Computed values

freestanding Hf0.5Zr0.5O2 membrane with (112) faces and 8 cation layers, derived from the tetragonal P42/nmc polymorph, cations ordered in alternating Hf and Zr planes, 3 HF added to each face of the 37 Å² surface cell, Miller indices for a 3.6 × 3.6 × 5.2 Å cell / r2SCAN+rVV10 (remark: not checked against measurements; it may have no barrier to the lower form; sensitive to the arrangement of H; only metastable; the k-mesh can miss a band edge) / mean electron affinity of the two faces 2.30 eV